First-principles data

| crystal | symmetry | theory | theoretical bandgap energy [eV] |
|---|---|---|---|
| orthorhombic Ba4SeS2Te | Pmmm | HSE | 2.64 |